## Al₄CO₄ [Cc]
r2SCAN results
shear elastic modulus: 76.6 GPa
elastic modulus: 194 GPa